Calculated properties

compound, space group, case, lab value, functional, remark, result
rutile VO2, -, "silicon on the oxygen site (Si_O), site fraction 1/16", -, r2SCAN, -, a 4.636 Å; unit-cell parameter c 2.860 Å; average of the 3 shortest interatomic distances from the doping site 1.766 Å; change in cell volume per atom 5.390 %
CaC2-type YC2(001) surface, -, t_film = 12.3 Å, -, LDA, -, average DOS within approximately ±0.2 eV of the Fermi level 0.298 states/eV per atom
Cr8Mo, -, "film, in (101) orientation,, ~8 Å slab cut parallel to {310} of the cubic parent structure, with V occupying the outermost Cr sites", -, HISS, -, electron work function 3.81 eV
Ca5LaN4, C2/m, -, -, PET-OMat-S (machine-learned potential), -, E_form -0.87 eV/atom
CaCu2As2, Cmme, "Zn substituting for Cu (5-fold site), 1 in 12", -, LDA, -, average DOS within approximately ±0.4 eV of the Fermi level 0.272 states/eV per atom
orthorhombic GaNi2Co5, "Amm2, no. 38", "cadmium on the gallium site (Cd_Ga), site fraction 1/4", -, r2SCAN+rVV10, doubtful: it includes the strain energy of another functional's geometry, substitution energy 1.90 eV
IrRhZnGa, F-43m, -, -, HSE12, -, theoretical bandgap energy 0.00 eV
rhombohedral NiPdPtFe(11-20) surface, "R3m, no. 160", t_film = 6.7 Å, -, r2SCAN, -, surface energy γ 1.94 J/m^2
pyrite-type FeTe2(001) surface, -, t_film = 9.3 Å, -, r2SCAN, -, surface energy γ 0.75 J/m^2
NaCa3RuO6, R-3c, "Mn substituting for Ru, 1 in 4", -, r2SCAN+rVV10, not the ground state, total spin moment per cell 11 Bohr magnetons; largest on-site spin moment 2.601 Bohr magnetons
orthorhombic Ga5CrTi6(001) surface, "Immm, no. 71", t_film = 18.0 Å, -, PBEsol, -, surface energy γ 1.73 J/m^2
trigonal Fe2Te, "P-3m1, no. 164", "ruthenium on the iron site (Ru_Fe) (10-fold site), site fraction 1/16", -, HSE06+D3(BJ), -, average DOS within approximately ±0.4 eV of the Fermi level 0.226 states/eV per atom; near-E_F spin polarization -22.04 %; total spin moment per cell 46.97 Bohr magnetons; largest on-site spin moment 3.234 Bohr magnetons
monoclinic MnCd2SbO6, "C2/m, no. 12", "mercury on the cadmium site (Hg_Cd), site fraction 1/8", -, AM05, not the ground state, theoretical largest gap near E_F 0.492 eV; theoretical ε(lowest unoccupied) − ε(highest occupied) 0.492 eV
monoclinic NbFeSr2O6, "P2_1/c, no. 14", "neutral strontium on the niobium site (Sr_Nb), 40-atom supercell", "undoped NbFeSr2O6 (cubic double perovskite, Fm-3m): band gap = 2.06 eV", HSE06, not the ground state, theoretical largest gap near E_F 1.394 eV; theoretical ε(lowest unoccupied) − ε(highest occupied) 1.394 eV; total spin moment per cell 17 Bohr magnetons
La5Rh2Ge, Fmmm, "Sn substituting for Ge, 1 in 4", -, MACE-MPA-0 (machine-learned potential), -, substitution energy -0.10 eV
tetragonal Bi4Ni(100) surface, "P4/nbm, no. 125", t_film = 9.7 Å, -, LDA, -, average DOS within approximately ±0.2 eV of the Fermi level 0.553 states/eV per atom